Computed values

According to PBEsol ΔSCF on r2SCAN+rVV10 geometries, an O atom (in Cl3GeH2HfO3; bonded to Ge and Hf) of the adsorbed product of the step Ge-O-H* + HfCl4 → Ge-O-HfCl3* + HCl (earlier: GeCl4 binds at O-H and loses Cl as HCl, then H2O replaces the grafted group's Cl with OH, releasing HCl (three times)) on α-cristobalite SiO2(101) with 4.9 single silanols per nm² (coverage 0.61 per nm²) (remark: its lab check passed, but had no case like this; the product may have lower forms) has a core-level O 1s binding energy (from the vacuum level of the adsorbate-free surface, calibrated to one measured line) of 537.05 eV and a core-level O 1s binding-energy shift (relative to the substrate's own line) of -0.89 eV.